Relaxed structures from a DFT study of atomic O adsorbed on Ru(10-15) precovered with 2.2 tmm per nm²

They can include metastable forms and reference structures, such as a clean host or a free molecule. Learned potentials proposed many of the starting structures, and made any amorphous part.

A slab (C12H18ORu80), relaxed in rev-vdW-DF2 with the first 40 atoms held:
111
Lattice="12.5651 0 0 -1.1695 10.7792 0 0 0 22.5" pbc="T T F"
Ru 6.883 0.747 6
Ru 6.591 3.442 6
Ru 6.299 6.136 6
Ru 6.006 8.831 6
Ru 0.308 0.034 6.134
Ru 0.016 2.728 6.134
Ru -0.276 5.423 6.134
Ru -0.569 8.118 6.134
Ru 4.544 1.856 6.804
Ru 4.252 4.551 6.804
Ru 3.96 7.246 6.804
Ru 3.667 9.941 6.804
Ru 10.535 1.143 6.937
Ru 10.242 3.838 6.937
Ru 9.95 6.533 6.937
Ru 9.657 9.227 6.937
Ru 2.498 0.271 7.607
Ru 2.205 2.966 7.607
Ru 1.913 5.661 7.607
Ru 1.621 8.355 7.607
Ru 8.196 2.252 7.741
Ru 7.903 4.947 7.741
Ru 7.611 7.642 7.741
Ru 7.318 10.337 7.741
Ru 0.159 1.381 8.411
Ru -0.134 4.075 8.411
Ru -0.426 6.77 8.411
Ru -0.718 9.465 8.411
Ru 6.149 0.667 8.544
Ru 5.857 3.362 8.544
Ru 5.564 6.057 8.544
Ru 5.272 8.752 8.544
Ru 10.385 2.49 9.214
Ru 10.092 5.185 9.214
Ru 9.8 7.88 9.214
Ru 9.508 10.574 9.214
Ru 3.81 1.777 9.348
Ru 3.518 4.471 9.348
Ru 3.225 7.166 9.348
Ru 2.933 9.861 9.348
Ru 8.335 0.916 10.006
Ru 8.055 3.604 10.018
Ru 7.786 6.305 10.029
Ru 7.479 8.986 10.012
Ru 1.76 0.189 10.119
Ru 1.474 2.885 10.121
Ru 1.174 5.574 10.113
Ru 0.888 8.271 10.125
Ru 6.006 2.017 10.769
Ru 5.712 4.705 10.779
Ru 5.397 7.404 10.805
Ru 5.107 10.112 10.811
Ru 11.985 1.281 10.925
Ru 11.678 3.998 10.897
Ru 11.386 6.712 10.938
Ru 11.089 9.384 10.948
Ru 3.642 3.126 11.62
Ru 3.341 5.806 11.648
Ru 3.043 8.505 11.593
Ru 3.92 0.423 11.656
Ru 9.641 2.41 11.728
Ru 9.366 5.101 11.731
Ru 8.759 10.529 11.683
Ru 9.009 7.807 11.86
Ru 1.586 1.503 12.319
Ru 1.001 6.942 12.32
Ru 0.684 9.598 12.336
Ru 1.276 4.206 12.385
Ru 7.541 0.806 12.467
Ru 7.296 3.512 12.519
Ru 6.937 6.203 12.457
Ru 6.74 8.939 12.459
Ru 11.815 2.614 13.098
Ru 11.55 5.326 13.12
Ru 11.372 8.023 13.144
Ru 11.011 10.721 13.11
Ru 5.266 1.894 13.252
Ru 4.974 4.683 13.257
Ru 4.702 7.269 13.281
Ru 4.42 10.088 13.29
C 8.414 8.224 13.976
H 7.516 8.895 14.246
C 1.707 4.143 14.535
H 8.211 7.252 14.462
O 4.335 8.649 14.52
C 7.816 3.571 14.635
C 9.612 8.85 14.601
H 9.965 0.076 14.7
H 2.367 3.29 14.738
H 2.161 5.107 14.797
C 9.735 10.289 14.752
H 8.472 2.72 14.856
H 8.293 4.535 14.856
C 0.328 3.972 14.973
C 6.438 3.437 15.075
C 10.586 7.96 15.149
C -0.214 2.646 15.165
C -0.496 5.142 15.187
C 5.876 2.117 15.287
C 5.634 4.625 15.285
H 0.513 1.865 15.415
H 10.253 6.951 15.399
H 0.038 6.048 15.491
H 6.594 1.339 15.575
H 6.189 5.527 15.572
H 10.373 10.596 15.598
H 11.42 2.583 15.745
H 11.146 4.962 15.757
H 11.34 8.381 15.825
H 4.948 2.084 15.876
H 4.717 4.483 15.876

A slab (C12H18ORu80), relaxed in rev-vdW-DF2 with the first 40 atoms held:
111
Lattice="12.5651 0 0 -1.1695 10.7792 0 0 0 22.5" pbc="T T F"
Ru 6.883 0.747 6
Ru 6.591 3.442 6
Ru 6.299 6.136 6
Ru 6.006 8.831 6
Ru 0.308 0.034 6.134
Ru 0.016 2.728 6.134
Ru -0.276 5.423 6.134
Ru -0.569 8.118 6.134
Ru 4.544 1.856 6.804
Ru 4.252 4.551 6.804
Ru 3.96 7.246 6.804
Ru 3.667 9.941 6.804
Ru 10.535 1.143 6.937
Ru 10.242 3.838 6.937
Ru 9.95 6.533 6.937
Ru 9.657 9.227 6.937
Ru 2.498 0.271 7.607
Ru 2.205 2.966 7.607
Ru 1.913 5.661 7.607
Ru 1.621 8.355 7.607
Ru 8.196 2.252 7.741
Ru 7.903 4.947 7.741
Ru 7.611 7.642 7.741
Ru 7.318 10.337 7.741
Ru 0.159 1.381 8.411
Ru -0.134 4.075 8.411
Ru -0.426 6.77 8.411
Ru -0.718 9.465 8.411
Ru 6.149 0.667 8.544
Ru 5.857 3.362 8.544
Ru 5.564 6.057 8.544
Ru 5.272 8.752 8.544
Ru 10.385 2.49 9.214
Ru 10.092 5.185 9.214
Ru 9.8 7.88 9.214
Ru 9.508 10.574 9.214
Ru 3.81 1.777 9.348
Ru 3.518 4.471 9.348
Ru 3.225 7.166 9.348
Ru 2.933 9.861 9.348
Ru 8.342 0.906 10.018
Ru 8.059 3.596 10.012
Ru 7.768 6.295 10.014
Ru 7.469 8.993 10.014
Ru 1.769 0.193 10.125
Ru 1.48 2.879 10.117
Ru 1.184 5.583 10.133
Ru 0.883 8.269 10.121
Ru 6.006 2.013 10.769
Ru 5.7 4.704 10.81
Ru 5.406 7.412 10.805
Ru 5.128 10.103 10.77
Ru 11.971 1.285 10.914
Ru 11.689 4.015 10.92
Ru 11.101 9.376 10.938
Ru 11.383 6.686 10.963
Ru 3.93 0.43 11.625
Ru 3.35 5.817 11.585
Ru 9.655 2.408 11.708
Ru 3.644 3.124 11.652
Ru 9.314 5.092 11.749
Ru 9.023 7.804 11.725
Ru 3.05 8.514 11.651
Ru 8.777 10.503 11.697
Ru 1.568 1.515 12.32
Ru 1.301 4.215 12.337
Ru 1.014 6.944 12.318
Ru 0.715 9.64 12.318
Ru 7.036 6.215 12.445
Ru 7.577 0.823 12.516
Ru 7.257 3.546 12.468
Ru 6.663 8.877 12.467
Ru 11.845 2.615 13.094
Ru 11.645 5.322 13.147
Ru 11.071 10.758 13.115
Ru 11.27 8.069 13.167
Ru 5.265 1.984 13.251
Ru 5.032 4.574 13.289
Ru 4.717 7.39 13.288
Ru 4.391 9.973 13.254
H 1.649 4.397 14.543
O 4.637 5.954 14.521
H 8.717 8.647 14.543
C 8.09 0.875 14.63
C 0.707 4.986 14.65
C 9.682 8.172 14.742
H 8.572 1.836 14.849
H 8.734 0.017 14.854
C 6.714 0.74 15.074
C -0.451 4.227 15.106
H 0.914 5.971 15.078
H 9.604 7.148 15.102
C 12.153 2.784 15.184
C 10.898 4.987 15.179
C -0.515 8.382 15.207
C 10.763 9.018 15.156
C 10.629 10.468 15.162
C 5.908 1.924 15.287
H 9.96 4.445 15.331
C 4.994 10.195 15.29
H 10.788 0.058 15.377
H 0.363 9.015 15.37
H 0.56 2.359 15.459
H 6.46 2.828 15.568
H 5.717 9.425 15.583
H 0.003 0.212 15.742
H 11.311 2.327 15.719
H 10.944 5.954 15.679
H -0.44 7.395 15.663
H 4.99 1.778 15.874
H 4.062 10.156 15.871

A slab (C12H18ORu80), relaxed in rev-vdW-DF2 with the first 40 atoms held:
111
Lattice="12.5651 0 0 -1.1695 10.7792 0 0 0 22.5" pbc="T T F"
Ru 6.883 0.747 6
Ru 6.591 3.442 6
Ru 6.299 6.136 6
Ru 6.006 8.831 6
Ru 0.308 0.034 6.134
Ru 0.016 2.728 6.134
Ru -0.276 5.423 6.134
Ru -0.569 8.118 6.134
Ru 4.544 1.856 6.804
Ru 4.252 4.551 6.804
Ru 3.96 7.246 6.804
Ru 3.667 9.941 6.804
Ru 10.535 1.143 6.937
Ru 10.242 3.838 6.937
Ru 9.95 6.533 6.937
Ru 9.657 9.227 6.937
Ru 2.498 0.271 7.607
Ru 2.205 2.966 7.607
Ru 1.913 5.661 7.607
Ru 1.621 8.355 7.607
Ru 8.196 2.252 7.741
Ru 7.903 4.947 7.741
Ru 7.611 7.642 7.741
Ru 7.318 10.337 7.741
Ru 0.159 1.381 8.411
Ru -0.134 4.075 8.411
Ru -0.426 6.77 8.411
Ru -0.718 9.465 8.411
Ru 6.149 0.667 8.544
Ru 5.857 3.362 8.544
Ru 5.564 6.057 8.544
Ru 5.272 8.752 8.544
Ru 10.385 2.49 9.214
Ru 10.092 5.185 9.214
Ru 9.8 7.88 9.214
Ru 9.508 10.574 9.214
Ru 3.81 1.777 9.348
Ru 3.518 4.471 9.348
Ru 3.225 7.166 9.348
Ru 2.933 9.861 9.348
Ru 8.368 0.89 10.033
Ru 8.056 3.597 10.013
Ru 7.752 6.29 10.005
Ru 7.476 9.002 10.021
Ru 1.764 0.189 10.135
Ru 1.462 2.884 10.123
Ru 1.183 5.582 10.123
Ru 0.877 8.284 10.115
Ru 6.004 2.016 10.788
Ru 5.703 4.701 10.807
Ru 5.402 7.403 10.814
Ru 5.117 10.096 10.786
Ru 11.685 3.99 10.939
Ru 11.39 6.701 10.938
Ru 11.104 9.386 10.924
Ru 11.965 1.298 10.954
Ru 3.929 0.428 11.598
Ru 3.638 3.129 11.646
Ru 3.34 5.825 11.58
Ru 3.056 8.513 11.624
Ru 9.633 2.416 11.717
Ru 9.353 5.109 11.705
Ru 9.063 7.76 11.679
Ru 8.726 10.474 11.874
Ru 1.591 1.529 12.333
Ru 1.303 4.272 12.319
Ru 0.98 6.899 12.321
Ru 7.016 6.202 12.438
Ru 0.735 9.666 12.416
Ru 7.53 0.853 12.461
Ru 7.241 3.506 12.484
Ru 6.716 8.876 12.51
Ru 11.657 5.376 13.121
Ru 11.291 8.037 13.105
Ru 11.033 10.741 13.136
Ru 11.88 2.693 13.17
Ru 5.298 1.99 13.25
Ru 5.038 4.565 13.29
Ru 4.71 7.384 13.304
Ru 4.38 9.993 13.317
C 8.339 9.93 13.992
H 7.545 9.133 14.258
H 9.151 0.072 14.486
O 4.691 5.923 14.536
C 1.417 10.011 14.511
H 9.382 3.387 14.585
H 9.112 7.361 14.606
C 9.623 9.473 14.607
C 9.947 8.065 14.724
H 2.078 0.154 14.836
C 10.331 2.875 14.766
C 2.856 10.078 14.844
C 4.754 0.562 14.956
H 4.09 1.467 14.967
H 0.95 9.149 15.011
H 3.104 7.949 15.122
C 3.65 8.902 15.116
H 10.215 1.87 15.167
C 0.149 3.006 15.195
C 11.448 3.685 15.167
C 11.326 5.138 15.195
C 10.501 10.447 15.195
H 1.051 3.607 15.339
H 10.319 5.494 15.447
H 11.227 0.567 15.621
H 0.202 2 15.615
H 10.603 7.82 15.575
H 5.53 0.614 15.73
H -0.449 5.666 15.743
H 11.332 10.049 15.792
H 4.435 8.97 15.876

A slab (C12H18Ru80), relaxed in rev-vdW-DF2 with the first 40 atoms held:
110
Lattice="12.5651 0 0 -1.1695 10.7792 0 0 0 22.5" pbc="T T F"
Ru 6.883 0.747 6
Ru 6.591 3.442 6
Ru 6.299 6.136 6
Ru 6.006 8.831 6
Ru 0.308 0.034 6.134
Ru 0.016 2.728 6.134
Ru -0.276 5.423 6.134
Ru -0.569 8.118 6.134
Ru 4.544 1.856 6.804
Ru 4.252 4.551 6.804
Ru 3.96 7.246 6.804
Ru 3.667 9.941 6.804
Ru 10.535 1.143 6.937
Ru 10.242 3.838 6.937
Ru 9.95 6.533 6.937
Ru 9.657 9.227 6.937
Ru 2.498 0.271 7.607
Ru 2.205 2.966 7.607
Ru 1.913 5.661 7.607
Ru 1.621 8.355 7.607
Ru 8.196 2.252 7.741
Ru 7.903 4.947 7.741
Ru 7.611 7.642 7.741
Ru 7.318 10.337 7.741
Ru 0.159 1.381 8.411
Ru -0.134 4.075 8.411
Ru -0.426 6.77 8.411
Ru -0.718 9.465 8.411
Ru 6.149 0.667 8.544
Ru 5.857 3.362 8.544
Ru 5.564 6.057 8.544
Ru 5.272 8.752 8.544
Ru 10.385 2.49 9.214
Ru 10.092 5.185 9.214
Ru 9.8 7.88 9.214
Ru 9.508 10.574 9.214
Ru 3.81 1.777 9.348
Ru 3.518 4.471 9.348
Ru 3.225 7.166 9.348
Ru 2.933 9.861 9.348
Ru 8.334 0.913 10.002
Ru 8.052 3.603 10.018
Ru 7.784 6.307 10.025
Ru 7.475 8.984 10.009
Ru 1.763 0.187 10.119
Ru 1.474 2.885 10.12
Ru 1.176 5.575 10.115
Ru 0.893 8.27 10.124
Ru 6.001 2.018 10.774
Ru 5.707 4.702 10.784
Ru 5.408 7.413 10.79
Ru 5.116 10.104 10.794
Ru 11.979 1.278 10.928
Ru 11.678 3.999 10.898
Ru 11.38 6.715 10.941
Ru 11.086 9.384 10.95
Ru 3.92 0.427 11.646
Ru 3.635 3.126 11.613
Ru 3.34 5.804 11.638
Ru 3.048 8.511 11.645
Ru 9.633 2.407 11.731
Ru 9.36 5.101 11.733
Ru 8.759 10.529 11.681
Ru 9.01 7.806 11.854
Ru 1.586 1.502 12.316
Ru 1.006 6.942 12.325
Ru 0.691 9.597 12.34
Ru 1.277 4.205 12.382
Ru 7.544 0.805 12.454
Ru 7.294 3.509 12.524
Ru 6.936 6.202 12.451
Ru 6.694 8.926 12.496
Ru 11.809 2.615 13.098
Ru 11.55 5.327 13.121
Ru 11.373 8.025 13.147
Ru 11.013 10.722 13.111
Ru 4.692 7.336 13.215
Ru 4.428 10.011 13.223
Ru 5.254 1.902 13.255
Ru 4.965 4.667 13.261
C 8.406 8.222 13.971
H 7.502 8.88 14.257
H 8.213 7.244 14.45
C 1.717 4.131 14.53
C 7.829 3.563 14.637
C 9.604 8.848 14.594
H 9.957 0.075 14.686
H 2.37 3.272 14.73
C 9.726 10.288 14.744
H 2.18 5.09 14.792
H 8.486 2.712 14.851
H 8.307 4.527 14.855
C 0.338 3.971 14.971
C 6.452 3.429 15.076
C 10.578 7.96 15.147
C -0.214 2.649 15.165
C -0.477 5.147 15.184
C 5.888 2.109 15.282
C 5.645 4.615 15.282
H 0.508 1.863 15.415
H 10.247 6.95 15.394
H 0.064 6.051 15.481
H 6.606 1.328 15.557
H 6.2 5.521 15.559
H 10.36 10.595 15.593
H 11.42 2.594 15.745
H 11.167 4.976 15.76
H 11.325 8.383 15.829
H 4.964 2.075 15.878
H 4.732 4.473 15.879
